Task: estimate the r2SCAN result for Ga3NiY2 (space group No. 25).
Answer: CIE L* 76, CIELAB a* 6, b* 8 and chroma in the CIE L*a*b* colour space 10

Q: What does r2SCAN give for TaNb2Se4 (space group C2/m)?
A: The product of resistivity and electron mean free path along the least favourable axis is 85.9 ×10⁻¹⁶ Ω m².

Q: What does r2SCAN give for In3NiPt12 (space group No. 123)?
A: The Ni 3d projected DOS at the Fermi level (states/eV per Ni atom) is 0.88, the Pt 5d projected DOS at the Fermi level (states/eV per Pt atom) is 0.89, the In 5s projected DOS at the Fermi level (states/eV per In atom) is 0.12 and the In 5p projected DOS at the Fermi level (states/eV per In atom) is 0.092.

Task: estimate the r2SCAN result for Au2MgScSi2 (space group No. 187).
Answer: elastic stiffness C11 222 GPa, elastic stiffness C12 95.7 GPa, elastic stiffness C13 62.5 GPa, elastic stiffness C33 150 GPa and elastic stiffness C44 55.7 GPa